crystal  case  theory  remark  Rice–Wang change in ideal work of separation per antisite atom, antisite on the Ti fracture surface (negative if embrittling) [eV]  change in the work of separation per area (antisite atom on the Ti fracture surface) [J/m²]
Co_Si substitutional defect at the coincidence-site-lattice interface of Si-terminated CoSi₂(111) and Ti(0001)  one antisite atom per 0.86 nm², matched at 7:12 surface cells, rotated by 10.9°, Ti strained by -2.2% and -2.2%  r²SCAN  this method missed its lab check; an idealized interface, with no sites tried inside the Ti; the partner has distorted; the host has moments that may be an artifact; the interface was relaxed in a higher electronic state; the conductor would break within itself first  0.71  0.13